Computed values

When SrPbTi2O6 (I4mm) (-0.75% uniaxial strain along [100]) is calculated with PET-MAD-S 1.6+D3(BJ) (machine-learned potential), the energy relative to the unstrained cell is 0.514 meV/atom and the uniaxial stress, positive in tension is -1.859 GPa.
We ran Tersoff (force field) on Ge2Si3 (R3m) (-2.4% biaxial strain in the (0001) plane) and found that its energy relative to the unstrained cell is 15.92 meV/atom and its mean in-plane stress, positive in tension is -5.198 GPa.
When Pt<sub>4</sub>S<sub>3</sub>Se<sub>3</sub>Te<sub>2</sub> (No. 6) (+1.6% uniaxial strain along [010], other dimensions held) is calculated with DFT-PBEsol, the energy relative to the unstrained cell is 2.782 meV/atom and the uniaxial stress, positive in tension is 2.758 GPa.
We ran rigid-ion Morse (force field) on GeSi3O8 (Immm) (+2.25% biaxial strain in the (001) plane) and found that its energy relative to the unstrained cell is 17.13 meV/atom and its mean in-plane stress, positive in tension is 13.63 GPa.